SnGe$_{3}$RuP$_{4}$ in P1 by LDA (remark: doubtful: it includes the strain energy of another functional's geometry) -> formation energy referenced to the P1 phases of Ge$_{4}$RuP$_{4}$ and Sn$_{4}$RuP$_{4}$ 32.17 meV/atom
Sn$_{2}$Ge$_{2}$RuP$_{4}$ in P1 by LAK (remark: doubtful: it includes the strain energy of another functional's geometry) -> formation energy referenced to the P1 phases of Ge$_{4}$RuP$_{4}$ and Sn$_{4}$RuP$_{4}$ 44.36 meV/atom